First-principles data

| Crystal | Space group | System | Method | Result | expt. |
|---|---|---|---|---|---|
| trigonal Al$_2$Pt$_2$Ir | P$\bar{3}$m1, trigonal | at 10 GPa | vdW-DF-cx | density of states within about 0.2 eV of the Fermi level 0.233 states/eV per atom | - |
| trigonal Al$_2$Fe$_3$Ge | P$\bar{3}$m1, trigonal | on the lattice of Fe3Al2Si | LDA (VWN) | density of states within about 0.2 eV of the Fermi level 0.959 states/eV per atom; spin polarisation near the Fermi level -21.72 %; largest spin moment on one atom 0.244 μB | - |
| monoclinic ZnSr$_2$O$_2$Br$_2$ | C2/m, monoclinic | - | r2SCAN+D3(BJ)-ATM | static permittivity 10 | - |
| In3AlN2P2 | Amm2 | - | HISS | theoretical band gap 0.4 eV | - |
| monoclinic NiMoSi$_2$ | Cm, monoclinic | - | RPA@r2SCAN | energy of formation -0.2 eV/atom | - |
| orthorhombic Cu$_5$Cr | Cmmm, orthorhombic | - | PBEsol+SOC | density of states within about 0.4 eV of the Fermi level 0.466 states/eV per atom; largest spin moment on one atom 3.209 μB; largest orbital moment on one atom, in size 0.017 μB | - |
| tetragonal AgCs$_5$Cl$_4$ | I4/mmm, tetragonal | +1.6% uniaxial strain along [001] | HSE06 | volume 47 Å³/atom | - |
| monoclinic ordered GaAs$_{0.5}$Sb$_{0.5}$ | Cm, monoclinic | +3% uniaxial strain along [100], other dimensions held | HSE06 | theoretical smallest direct gap 0.478 eV | unstrained GaAs0.5Sb0.5 (alloy, F-43m): band gap = 0.81 eV |